First-principles data

r²SCAN predicts that Ba2Al2Te5 (space group Pbca) has a formation energy of -1.30 eV per atom.

r²SCAN gives Ti2K5F13 (space group Cm) a magnetic moment of 0.00 μB per atom.

r2SCAN+U predicts that Fe2F5 (space group P-1) has a shear modulus of 25 GPa and a Young's modulus of 64 GPa.

r²SCAN predicts that Ca2YP (space group P3m1) has a volume of 33.8 Å³ per atom.

AFQMC on cohesion (with the RPA's size correction) predicts that GaZn2AsN4 (space group I-42m) has a cohesive energy by AFQMC of 3.78 eV per atom and a share of the cohesive energy that comes from correlation of 56 %.

r²SCAN predicts that the (10-14) face of Mn11V3Nb4 (space group P-3m1) has a surface energy of 2.24 J/m².

r²SCAN predicts that GeIrO4 (space group P-42_1m) has a formation energy of -1.38 eV per atom.

r2SCAN+U+rVV10 predicts that Cu2SiO4 (space group P4_2/nnm) has a volume of 10.9 Å³ per atom.

r²SCAN gives the (10-12) surface of VCrAl (space group P3m1) a surface energy of 2.28 J/m².

r²SCAN predicts that Nb2MnBe2Al (space group Cmcm) has a density of 5.83 g/cm³, a cohesive energy of 4.79 eV/atom and a states at Fermi level of 0.671 per eV per atom.

r²SCAN predicts that Zn2KO2F (space group Cmc2_1) has a theoretical least direct gap of 1.96 eV.

r2SCAN+rVV10 predicts that WTeSe (space group Cm) has a magnetic moment of 0.00 μB per atom.